Calculated properties

P2OSF4 in P21/m by r2SCAN+rVV10 → heat of formation -2.06 eV atom⁻¹
K3AsS3 in P213 by r2SCAN+rVV10 → heat of formation -1.13 eV atom⁻¹
lutetium rhodium carbide (LuRh$_3$C) in Pm-3m, No. 221 by r2SCAN → heat of formation -0.58 eV atom⁻¹
cobalt nitride (Co$_5$N) in I4/m, No. 87 by r2SCAN → heat of formation 0.11 eV atom⁻¹
BaCd(CO$_3$)$_2$ in R-3c, No. 167 by HSE06 → heat of formation -1.87 eV atom⁻¹
LaRh4Sb12 in Im-3 by r2SCAN → heat of formation -0.50 eV atom⁻¹
Sb2Te3 in Pnma by r2SCAN+D4 → heat of formation -0.02 eV atom⁻¹; vs measured: Sb2Te3 (R-3m): formation enthalpy -13.9 kcal/mol (298 K, EMF)
Ba$_2$ThP$_2$S in P-3m1, No. 164 by r2SCAN+rVV10 → heat of formation -1.86 eV atom⁻¹
lithium cobalt hydride (Li$_3$CoH$_6$) in R-3, No. 148, no spin by r2SCAN → heat of formation -0.37 eV atom⁻¹
TaOsBe intermetallic in P-62m, No. 189 by r2SCAN → heat of formation -0.57 eV atom⁻¹
strontium chromium oxide (Sr$_3$Cr$_4$O$_7$) in Cmmm, No. 65 by r2SCAN+U → heat of formation -2.43 eV atom⁻¹
MnSiF6 in P312 by r2SCANh → heat of formation -3.32 eV atom⁻¹
CaAuPb intermetallic in F-43m, No. 216 by r2SCAN → heat of formation -0.65 eV atom⁻¹
YbPSO$_7$ in P1, No. 1 by r2SCAN → heat of formation -2.31 eV atom⁻¹
Li$_5$B$_3$O$_4$F$_6$ in P1, No. 1 by r2SCAN → heat of formation -2.87 eV atom⁻¹
sodium osmium molybdenum oxide (NaOsMoO$_6$) in P3, No. 143 by r2SCAN+U → heat of formation -1.62 eV atom⁻¹